Simulation summary

1. gas-phase reaction MoCl5I → MoCl5 + I: ωB97M(2)//PBE0-D3(BJ) enthalpy of bond dissociation at 298 K 8.7 kJ/mol
2. gas-phase reaction SnH2I2 → SnHI2 + H: PBE0-D3(BJ) enthalpy of bond dissociation at 298 K 272.9 kJ/mol, reaction entropy at 298 K and 1 bar 123 J/(mol K)
3. gas-phase reaction ReO3(OMe) → ReO3 + OMe: ωB97M(2)//PBE0-D3(BJ) (remark: not checked against measurements) enthalpy of bond dissociation at 298 K 403.6 kJ/mol
4. gas-phase reaction Co(SiCl3)(CO)4 → Co(SiCl3)(CO)3 + CO: PBE0-D3(BJ) (remark: this method missed its lab check; a ground state's spin is unsure) enthalpy of bond dissociation at 298 K 155.6 kJ/mol, reaction entropy at 298 K and 1 bar 169 J/(mol K)
5. gas-phase reaction BEt3 → BEt2 + Et: r²SCAN-D4//PBE0-D3(BJ) (remark: not checked against measurements) enthalpy of bond dissociation at 298 K 381.8 kJ/mol
6. gas-phase reaction GeHF3 → GeF3 + H: CCSD(T)//PBE0-D3(BJ) enthalpy of bond dissociation at 298 K 369.8 kJ/mol
7. gas-phase reaction Zr(MeCp)2Me(OMe) → Zr(MeCp)2Me + OMe: ωB97M(2)//PBE0-D3(BJ) (remark: not checked against measurements) enthalpy of bond dissociation at 298 K 430.5 kJ/mol
8. gas-phase reaction PdF2 → PdF + F: ωB97M-V//PBE0-D3(BJ) (remark: not checked against measurements; spin-orbit coupling is treated only roughly; a ground state's spin is unsure) enthalpy of bond dissociation at 298 K 281.6 kJ/mol, Gibbs free energy of reaction at 298 K and 1 bar 242 kJ/mol, Gibbs free energy of reaction at 500 K and 1 bar 215 kJ/mol, Gibbs free energy of reaction at 700 K and 1 bar 189 kJ/mol
9. gas-phase reaction Ga(NMe2)(OiPr)2 → Ga(NMe2)(OiPr) + OiPr: ωB97M-V//PBE0-D3(BJ) (remark: not checked against measurements) enthalpy of bond dissociation at 298 K 375.2 kJ/mol, Gibbs free energy of reaction at 298 K and 1 bar 317 kJ/mol, Gibbs free energy of reaction at 500 K and 1 bar 276 kJ/mol, Gibbs free energy of reaction at 700 K and 1 bar 235 kJ/mol
10. gas-phase reaction Ge(OH)3 → Ge(OH)2 + OH: ωB97M-V//PBE0-D3(BJ) (remark: not checked against measurements) enthalpy of bond dissociation at 298 K 195.0 kJ/mol, Gibbs free energy of reaction at 298 K and 1 bar 157 kJ/mol, Gibbs free energy of reaction at 500 K and 1 bar 131 kJ/mol, Gibbs free energy of reaction at 700 K and 1 bar 105 kJ/mol
11. gas-phase reaction SiMe2Cl2 → SiMe2Cl + Cl: ωB97M-V//PBE0-D3(BJ) enthalpy of bond dissociation at 298 K 489.6 kJ/mol, Gibbs free energy of reaction at 298 K and 1 bar 446 kJ/mol, Gibbs free energy of reaction at 500 K and 1 bar 416 kJ/mol, Gibbs free energy of reaction at 700 K and 1 bar 387 kJ/mol
12. gas-phase reaction Re(CO)5 → Re(CO)4 + CO: ωB97M-V//PBE0-D3(BJ) in PySCF (remark: not checked against measurements) enthalpy of bond dissociation at 298 K 197.3 kJ/mol
13. gas-phase reaction Y(guan)3 → Y(guan)2 + guan, guan: N,N'-diisopropyl-2-dimethylamidoguanidinato: PBE0-D3(BJ) (remark: not checked against measurements; the functionals disagree widely) enthalpy of bond dissociation at 298 K 482.2 kJ/mol, reaction entropy at 298 K and 1 bar 254 J/(mol K)
14. gas-phase reaction MoBr2 → MoBr + Br: CCSD(T)//PBE0-D3(BJ) enthalpy of bond dissociation at 298 K 320.3 kJ/mol
15. gas-phase reaction SnF3 → SnF2 + F: CCSD(T)//PBE0-D3(BJ) enthalpy of bond dissociation at 298 K 240.9 kJ/mol
16. the gas-phase reaction V(NtBu)Br3 → V(NtBu)Br2 + Br: ωB97M-V//PBE0-D3(BJ) (remark: unsure, as CCSD(T) disagrees) enthalpy of bond dissociation at 298 K 243.7 kJ/mol, Gibbs free energy of reaction at 298 K and 1 bar 195 kJ/mol, Gibbs free energy of reaction at 500 K and 1 bar 160 kJ/mol, Gibbs free energy of reaction at 700 K and 1 bar 126 kJ/mol
17. gas-phase reaction Ge(SiCl3)Cl3 → GeCl3 + SiCl3: ωB97M(2)//PBE0-D3(BJ) enthalpy of bond dissociation at 298 K 292.5 kJ/mol
18. the gas-phase reaction Pt(PF3)3 → Pt(PF3)2 + PF3: PBE0-D3(BJ) (remark: not checked against measurements) enthalpy of bond dissociation at 298 K 139.6 kJ/mol, reaction entropy at 298 K and 1 bar 162 J/(mol K)
19. the gas-phase reaction InF3(py) → InF3 + pyridine, py: pyridine: ωB97M-V//PBE0-D3(BJ) (remark: this method missed its lab check) enthalpy of bond dissociation at 298 K 152.4 kJ/mol, Gibbs free energy of reaction at 298 K and 1 bar 112 kJ/mol, Gibbs free energy of reaction at 500 K and 1 bar 82 kJ/mol, Gibbs free energy of reaction at 700 K and 1 bar 53 kJ/mol
20. gas-phase reaction InI3 → InI2 + I: r²SCAN-D4//PBE0-D3(BJ) (remark: not checked against measurements) enthalpy of bond dissociation at 298 K 237.5 kJ/mol
21. gas-phase reaction Y(SiH3)3 → Y(SiH3)2 + SiH3: PBE0-D3(BJ) (remark: not checked against measurements) enthalpy of bond dissociation at 298 K 229.0 kJ/mol, reaction entropy at 298 K and 1 bar 124 J/(mol K)
22. the gas-phase reaction Fe(CO)3 → Fe(CO)2 + CO: r²SCAN-D4//PBE0-D3(BJ) (remark: this method missed its lab check) enthalpy of bond dissociation at 298 K 183.7 kJ/mol
23. the gas-phase reaction AlCpCl2 → AlCpCl + Cl: ωB97M-V//PBE0-D3(BJ) (remark: not checked against measurements) enthalpy of bond dissociation at 298 K 480.7 kJ/mol, Gibbs free energy of reaction at 298 K and 1 bar 440 kJ/mol, Gibbs free energy of reaction at 500 K and 1 bar 412 kJ/mol, Gibbs free energy of reaction at 700 K and 1 bar 385 kJ/mol
24. gas-phase reaction P(nPr)Cl2 → PCl2 + nPr: PBE0-D3(BJ) enthalpy of bond dissociation at 298 K 276.6 kJ/mol, reaction entropy at 298 K and 1 bar 189 J/(mol K)
25. gas-phase reaction MnBr → Mn + Br: PBE0-D3(BJ) enthalpy of bond dissociation at 298 K 311.5 kJ/mol, reaction entropy at 298 K and 1 bar 84 J/(mol K)
26. the gas-phase reaction V(OSiMe3)4 → V(OSiMe3)3 + OSiMe3: r²SCAN-D4//PBE0-D3(BJ) (remark: not checked against measurements) enthalpy of bond dissociation at 298 K 418.3 kJ/mol
27. the gas-phase reaction TiEt → Ti + Et: ωB97M-V//PBE0-D3(BJ) (remark: a ground state's spin is unsure) enthalpy of bond dissociation at 298 K 179.6 kJ/mol, Gibbs free energy of reaction at 298 K and 1 bar 142 kJ/mol, Gibbs free energy of reaction at 500 K and 1 bar 116 kJ/mol, Gibbs free energy of reaction at 700 K and 1 bar 90 kJ/mol
28. gas-phase reaction InCl2(OH) → InCl2 + OH: ωB97M-V//PBE0-D3(BJ) (remark: not checked against measurements) enthalpy of bond dissociation at 298 K 342.8 kJ/mol, Gibbs free energy of reaction at 298 K and 1 bar 299 kJ/mol, Gibbs free energy of reaction at 500 K and 1 bar 269 kJ/mol, Gibbs free energy of reaction at 700 K and 1 bar 239 kJ/mol
29. gas-phase reaction Zn(dmap)2 → Zn(dmap) + dmap, dmap: 1-dimethylamino-2-propoxo: ωB97M-V//PBE0-D3(BJ) (remark: not checked against measurements; unsure, as CCSD(T) disagrees) enthalpy of bond dissociation at 298 K 417.7 kJ/mol, Gibbs free energy of reaction at 298 K and 1 bar 351 kJ/mol, Gibbs free energy of reaction at 500 K and 1 bar 303 kJ/mol, Gibbs free energy of reaction at 700 K and 1 bar 256 kJ/mol
30. gas-phase reaction SbCl2I → SbCl2 + I: ωB97M(2)//PBE0-D3(BJ) enthalpy of bond dissociation at 298 K 210.2 kJ/mol
31. gas-phase reaction HfCl2(NMe2)2 → HfCl2(NMe2) + NMe2: CCSD(T)//PBE0-D3(BJ) (remark: not checked against measurements) enthalpy of bond dissociation at 298 K 404.7 kJ/mol
32. gas-phase reaction Ti(nBu)Cl3 → TiCl3 + nBu: CCSD(T)//PBE0-D3(BJ) enthalpy of bond dissociation at 298 K 224.3 kJ/mol